Simulation summary

crystal  system  method  remark  result
InGaZnO4 (amorphous)  O atom (bonded to 1 In, 1 Ga and 1 Zn; 3.63 Å from the defect) at interstitial H (charge -1; as H on metal; nearest metals Zn at 1.7 Å, Ga at 1.8 Å, Zn at 2.7 Å, Ga at 2.9 Å and Zn at 3.0 Å)  LAK on r²SCAN geometries  such values missed their lab check; a learned potential made the glass; usually not the lowest form at this charge; the sign means little, as η is near 1  ¹⁷O NMR quadrupolar coupling parameter C_Q -5.05 MHz
vacuum-separated HfO2 (011) slab containing 8 cation planes and constructed from the non-centrosymmetric orthorhombic structure (space group Pca2_1)  polar axis c, with 1 × (O²⁻ added on the positive face and O²⁻ taken off on the negative face) per 37 Å² cell  r²SCAN+rVV10  not checked against measurements  relative energy of the parent bulk polymorph, referenced to bulk monoclinic P21/c 44.8 meV per cation
amorphous SiO2 with a surface OH concentration of 4.1 per nm²  reaction O-H* + SiMe3Cl → O-SiMe3* + HCl (first ligand exchange), cell cross-section 1.45 nm² parallel to the surface  RPBE//r²SCAN+rVV10  r2SCAN+rVV10 missed its lab check on barriers; one patch of a glass that a learned potential made; the reference surface relaxed to a lower form  energy barrier measured from the adsorbed state 1.31 eV; transition-state energy relative to the separated reactants 1.46 eV; reverse activation energy from the adsorbed products 1.12 eV; max(E_j − E_i) over all states i and later states j of the reaction path, including the desorbed state 1.46 eV
bare Ru(0001)  O atom (in C5H7O2; bonded to C, and to Ru of the surface; O-C 1.25 Å, O-surface Ru 2.13 Å) of the adsorbed product of the step Cu(acac)2 → Cu(acac)* + acac*, coverage 0.99 per nm²  RPBE ΔSCF on r²SCAN+rVV10 geometries  its lab check passed, but had no case like this; the product may have lower forms  O 1s XPS peak position on a Fermi-referenced binding-energy scale calibrated with one measured line 531.22 eV